First-principles data

Formula; Space group; System; Theory; Result
ordered Mg₀.₅Zn₀.₅S; P-4m2, no. 115; -; DFT (r2SCAN); lattice contribution to the thermal conductivity at 300 K, maximized over direction (Boltzmann equation, r2SCAN functional) 18.90 W/m·K
Sr₂Ni₅Ge₃; R-3m, no. 166; -; DFT (r2SCAN); "mass per unit volume 6.49 g/cm³; signed distance to the hull of all other phases (positive above) 6 meV/atom; E_coh 4.28 eV/atom; electronic DOS g(EF) 0.51 per eV per atom"
NiO₂; Fd-3m, no. 227; -; r2SCANh; E_form -0.85 eV/atom
Ag₇TlSe; P4/nmm, no. 129; -; DFT (r2SCAN); "phonon-limited electrical resistivity at 300 K in the lowest-resistivity direction 9.56 micro-ohm cm; resistivity anisotropy ρ_max/ρ_min 17.67; Ziman resistivity ρe-ph at T = 77 K (r²SCAN) 2.96 micro-ohm cm; phonon-limited (1/ρ)(dρ/dT) at T = 300 K from r2SCAN 0.343 % per K; Drude momentum relaxation time at T = 300 K calculated with r²SCAN 17.9 fs; ħω_p (r²SCAN) 4.42 eV"
WAl; P4/nmm, no. 129; -; DFT (PBEsol); net magnetic moment μ 0.00 Bohr magnetons per atom
Ti₂TaFe₂NiAs₃; I-4m2, no. 119; -; hybrid DFT (HSE06); calculated minimum direct band gap 1.78 eV
Cs₂PbGe; I-42d, no. 122; temperature: 300; Boltzmann equation in r2SCAN; "avg. lattice thermal conductivity (LTC) at 300 K with the r2SCAN meta-GGA 0.19 W/m·K; smallest eigenvalue of the κL tensor at 300 K (r2SCAN-BTE) 0.18 W/m·K; ratio of κL in the most conductive direction to that in the least conductive at 300 K (Boltzmann transport, r²SCAN) 1.08; r2SCAN BTE mode-averaged phonon linewidth normalized by frequency at 300 K 6.82 %; coherence fraction κC/(κP + κC) at 300 K from r2SCAN BTE calculations 51.03 %"
Cs₂WO₃(SeO₃); Pnma, no. 62; (011) face; DFT (r2SCAN); surface energy 0.23 J m-2